## TbGa2 (P6/mmm), Ga migration by the vacancy mechanism, path: the easiest
r²SCAN on a learned potential's paths results
Em: 0.48 eV